{"formula": "ordered PtSe₀.₂₅S₀.₇₅", "sg": "P4̄m2", "case": "at 300 K", "xc": "r2SCAN", "a-axis phonon thermal conductivity κph [W m-1 K-1]": 50, "lattice thermal conductivity along the b axis [W m-1 K-1]": 50, "κL along c [W m-1 K-1]": 36}
{"formula": "Sr₂PtRuO₆", "sg": "C2/m", "case": "at 300 K", "xc": "r2SCAN", "lattice thermal conductivity κL [W m-1 K-1]": 5.6, "kL (no isotope scattering) [W m-1 K-1]": 5.7, "lattice thermal conductivity including grain-boundary scattering (100 nm grains) [W m-1 K-1]": 3.7, "lattice thermal diffusivity (D_lat) [mm²/s]": 2.3, "CV [MJ/(m³ K)]": 2.46, "heat-capacity-weighted anharmonic phonon linewidth as a percentage of frequency": 2.2}